Computed values

RPBE gives Ti substituting for Cu at the coincidence interface of Al-terminated θ-CuAl2(001) with Ti(0001) (solute coverage 1 atom per 1.08 nm², 3:15 coincidence cell, 15° rotation, Ti strained 0.1% and -3.6%) (remark: not checked against measurements; an idealized interface, with no sites tried inside the Ti; the partner has distorted; the interface was relaxed in a higher electronic state; the solute relaxes over 1 Å off that site) a ΔE_seg for the lowest-energy segregation site, bulk CuAl2 substitutional reference (negative = attractive) of -1.05 eV.
r2SCAN gives an O atom (bonded to 1 In and 2 Ga; 2.15 Å from the defect) at interstitial H (charge +1; as a hydroxyl; nearest metals In at 2.6 Å, Ga at 2.7 Å, In at 2.7 Å, In at 2.8 Å and In at 2.8 Å) in amorphous InGaZnO_x (In/Ga/Zn molar ratio 3/1/1) (remark: not checked against measurements; a learned potential made the glass; without the cell's charged background, about 0.2 eV higher per unit of positive charge; with the core hole its sign may differ) an initial-state O 1s binding energy relative to the average for oxygen in the defect-free film of -0.30 eV and an initial-state O 1s core-level binding energy shift relative to the same atom in the defect-free structure of 0.00 eV.
PBEsol ΔSCF on r²SCAN+rVV10 geometries gives a surface N atom (bonded to 3 Si; 2.0 Å below the adsorbate-free surface's top heavy atom; one of 3 alike) beside intact adsorbed HNMe2 on bare (10-10) β-Si3N4 (adsorbate coverage of 0.76 per nm²) (remark: its lab check passed, but had no case like this; a bond of the surface opens) a N 1s core-level binding energy (CLBE, from the surface's pre-adsorption vacuum level, aligned to one measured peak) of 403.37 eV and a ΔBE(N 1s) vs. the substrate peak of -0.29 eV.
PBEsol on HSE06 geometries gives a beryllium–fluorine defect pair (Be_Ga–F_i) in wurtzite gallium nitride (net charge -1, electron spin 1/2, roughly Cs local symmetry) a N↑ − N↓ summed over all Be atoms of 0.00 electrons, a N↑ − N↓ summed over all F atoms of 0.12 electrons, a N↑ − N↓ summed over all Ga atoms of 0.02 electrons and a N↑ − N↓ summed over all N atoms of 0.86 electrons.
r2SCAN gives a hydrogen–oxygen defect pair (H_i–O_i) in c-indium oxide (total magnetic moment 1 μB for q = +2 and 0 μB for q = +1, metastable configuration at q = +1) (remark: the pair isn't bound at some charges; this method missed its lab check) a transition level ε(2+/+) measured from the VBM of 0.00 eV and a transition level ε(2+/+) measured down from the CBM of 1.67 eV.
r²SCAN ΔSCF on r²SCAN+rVV10 geometries gives an N atom (in C6H18N3Zr; bonded to 2 C and Zr, and to Hf of the surface) of the adsorbed product of the step O-H* + Zr(NMe2)4 → O-Zr(NMe2)3* + HNMe2 on hydroxylated m-HfO2(-111) termination (per nm²: 2.3 terminal OH, 2.3 μ-OH, 2.3 H2O) (adsorbate coverage of 0.76 per nm²) (remark: not checked against measurements; the product may have lower forms) a core-level shift (CLS) of N 1s relative to N with 2 C and one Zr as bonded neighbours in the isolated Zr(NMe2)4 molecule of 0.24 eV, an initial-state effect on the N 1s XPS shift from N bound to 2 C and Zr in the free Zr(NMe2)4 molecule of 1.30 eV and a ΔBE_FS(N 1s) vs. N bonded to 2 C and Zr in gas-phase Zr(N(CH3)2)4 of -1.06 eV.
rev-vdW-DF2 predicts that the band of the rock of CH3 bonded to Al (mixed with the motion of the slab's own bonds; the higher in wavenumber of 2 such; 2 modes per cell) at the reacting site after the step Hf-O-H* + AlMe3 → Hf-O-AlMe2* + CH4 (earlier: HfCl4 binds at O-H and loses Cl as HCl, then H2O replaces the grafted group's Cl with OH, releasing HCl (three times)) on OH-terminated α-cristobalite SiO2(101) with 4.9 single Si-OH groups per nm² (cell area 1.6 nm²) (remark: such values missed their lab check in r2SCAN+rVV10; the product may have lower forms; less sure, as it couples to atoms that were held) has a harmonic freq. (intensity-weighted avg.) of 704 cm-1.
r2SCAN predicts that a Ga atom (neighbours O at 1.83, 1.83, 1.87 and 1.94 Å; nearest metal In at 3.20 Å) in a-In-Ga-O (cation ratio In:Ga = 2:1) (quenched structure 7, no defects) (remark: not checked against measurements; a learned potential made the glass) has an initial-state Ga 1s binding energy relative to the average for gallium in the defect-free film of 0.04 eV.
HSE06 gives niobium on the lithium site in ferroelectric lithium tantalate (R3c) a minimum Nb–O interatomic distance in charge state -2 of 2.20 Å and a Nb displacement from the ideal lattice site, charge state -2 of 0.41 Å.
r²SCAN on r²SCAN+rVV10 geometries predicts that a C atom (in a molecule with no bond to the surface; bonded to H, 2 C and Ru; one of 8 alike) of intact adsorbed Ru(EtCp)2 on Ru(0001) fully covered with fcc-site H (adsorbate coverage of 0.99 per nm²) has a Bader charge on C in the ground state of -0.10 e and a spread of initial-state C 1s binding-energy shifts over like sites (maximum minus minimum) of 0.16 eV.
PBE0-D3(BJ) on r²SCAN+rVV10 geometries gives the reaction Ge-O + NH3 → Ge-NH2 + H-O of one molecule with one Ge-O bond in non-crystalline GeO2 (breaking one 1.75 Å bond, chosen for its low saddle-point energy, between an attacked Ge with 4 O ligands and a leaving O linking 2 Ge at an angle of 160°) (remark: barely checked against measurements; a learned potential made the glass; probably about 0.2 eV too low, to judge by coupled cluster on molecules; the product is barely a minimum) a transition state energy E_TS (referenced to the free gas and pristine glass) of -0.19 eV and an activation barrier ΔE‡ referenced to the molecule's most stable precursor state at the bond of 0.88 eV.
rev-vdW-DF2 gives Al(CH3)2 adsorbed on Al/Ni-terminated NiAl(110) precovered with 2.4 acac per nm² (1.64 nm² cell, acac: acetylacetonate) (remark: this method missed its lab check on clean surfaces) a formation energy with Al(s), CH4(g) and H2(g) as reference states of 0.05 eV.
PBEsol gives a single molybdenum adatom on Al(111) whose surface layer is a quarter Sn (remark: the same calculation in r2SCAN+rVV10 missed its lab check on metal adatoms; the adatom is metastable, as it's lower once it enters or rearranges the surface; the adatom is partly embedded, or the surface buckles under it; the added element's arrangement is assumed) an E_b of the adatom relative to the free atom (negative = bound) of -5.157 eV.
PBEsol gives an ordered alloy formed by replacing 1 out of every 2 Al atoms with B in aluminum nitride (P63mc) (wurtzite structure, neutral AlBN2 supercell, space group Cm, B occupying complete (0001) planes) (remark: B has broken a bond, so the cell is no longer wurtzite) an average cell edge a reduced to the host unit cell of 2.713 Å, an average lattice parameter b of the host cell of 3.134 Å, an average lattice parameter c referred to the host unit cell of 4.829 Å, an averaged lattice parameter α (host-cell basis) of 102.28 ° and a mean interaxial angle γ of the host cell of 115.65 °.
TASK predicts that a V_N–H pair near the Si3N4/GaN heterointerface on the polar faces (Si3N4/GaN interface #1 (Ga-polar, (0001)), 1.2 Å on the amorphous Si3N4 side) (remark: one site in one model; shallow levels aren't counted; the passivant doesn't stay bonded at the defect) has a charge state with minimum formation energy at the GaN VBM of 2 e and a lowest-energy charge state with the Fermi level at the GaN CBM of 0.00 e.
r²SCAN+rVV10//rev-vdW-DF2 predicts that the reaction SiH3Cl* → SiH2Cl* + H* on Co/Si-terminated CoSi(100) precovered with 4.3 PF3 per nm² (1.17 nm² cell) (remark: the same calculation in rev-vdW-DF2 missed its lab check on clean surfaces' barriers; the slab's lower magnetic state isn't used) has an E_a,rev (from separately adsorbed products) of 0.12 eV, a transition-state energy referenced to the vapour-phase reactant of -1.23 eV and a change in apparent activation energy relative to the clean surface, both measured from the gas phase of 0.17 eV.